PET-OMAD-S (machine-learned potential) predicts that monoclinic ordered Hf<sub>2.5</sub>Ti<sub>0.5</sub>MoC<sub>2</sub>N<sub>2</sub> (C2, monoclinic) has a bulk elastic modulus of 250 GPa.

DFT (r2SCAN) gives Zn2Hg3SeTe4 (C2) a calculated VBM–CBM gap of 0.21 eV.

optB86b-vdW predicts that a (10-10) slab of hexagonal TiCu<sub>2</sub> (P6/mmm, hexagonal) (3.6-Å-thick slab) has an E<sub>vac</sub> − E<sub>F</sub> of 4.96 eV.

DFT (r2SCAN) predicts that a (0001) slab of rhombohedral FeRh<sub>4</sub>Si<sub>2</sub> (R-3m, rhombohedral) (13.3-Å-thick slab) has a density of states within about 0.2 eV of the Fermi energy of 0.477 states/eV per atom, a spin polarization ratio near the Fermi energy of -35.99 % and a maximum site-projected spin moment of 3.307 Bohr magnetons.